Simulation summary

According to ωB97M-V/SMD//B3LYP-D4, the intermediate formed during Al–As scission of the AlAs model cluster AlCl2(H2O)-AsH2 by aqueous HBr (3 further explicit waters, etchant at 1 mol/L, its parts already together, direct path with no adduct; at this point: with the bond whole and no new group other than water on the metal) has a Wiberg bond order between the central Al and the leaving As of 0.47, an IAO-derived charge of the aluminum center of 1.09 e and an IAO charge on the leaving As of 0.29 e.

According to ωB97M-V/SMD//B3LYP-D4, the intermediate formed during Al–As scission of the AlAs model cluster AlCl2(H2O)-AsH2 by aqueous HF (3 further explicit waters, etchant at 1 mol/L, direct path with no adduct; at this point: with the bond whole and no new group other than water on the metal) has a Wiberg bond order between the central Al and the leaving As of 0.45, an IAO-derived charge of the aluminum center of 1.10 e and an IAO charge on the leaving As of 0.29 e.